Simulation summary

[r2SCAN+rVV10 with HSE06 band edges] defect chalcopyrite ZnAl2Te4, V_Al, site multiplicity 2, Wyckoff letter b, coordinates 0, 0, 0.5 (remark: further charges may be stable): unpaired electrons (charge +3) = 0.00, unpaired electrons (charge +2) = 1, unpaired electrons (charge +1) = 0.00, unpaired electrons (charge -1) = 2, unpaired electrons (charge -2) = 1, unpaired electrons (charge -3) = 0.00
[r2SCAN meta-GGA] Cu3GaAl2Se6 (space group C2), (11-2) surface, ending in 3 Cu over 3 Se, 3 Cu, 3 Se and Ga2Al, from the bulk band edges: electron affinity = 4.0 eV
[r2SCAN meta-GGA] (CrxFe1−x)2B (x = 0.75) (space group I4/mcm), randomly substituted solid solution: mixing energy = 42.5 meV/atom, interaction parameter = 0.340 eV per shared site, net spin moment = 0.35 μB/atom, density = 7.02 g/cm³, volume above Vegard's law = -0.1 %
[DD-RSH-CAM] LaBi3Se6 (space group P2_1/m), Sn_Bi, at (0.6, 0.25, 0.15) on a 2e lattice site: transition level above valence band (+1/0) = 0.61 eV, transition level below conduction band (+1/0) = 0.97 eV, transition level above valence band (0/-1) = 0.65 eV, transition level below conduction band (0/-1) = 0.94 eV
[r2SCAN meta-GGA] (0001)-oriented BaSrGa2Si2 surface (space group P-3m1), top layer Ba, then Ga: work function = 2.7 eV
[HSE06 hybrid DFT] (100)-oriented cubic CaTa2O6 surface, top layer half a layer of CaO2, then 2 O, from the bulk band edges: electron affinity = 3.9 eV
[r2SCAN meta-GGA] (0001)-oriented Nb3AlC2 surface (space group P6_3/mmc), top layer Nb, then C and, on the other side, top layer Al, then Nb: mean surface energy = 2.45 J/m², mean tensile surface stress averaged over directions = 1.1 N/m
[r2SCAN meta-GGA] Cu2CdGeSe3S (space group Cm): volume = 22 Å³/atom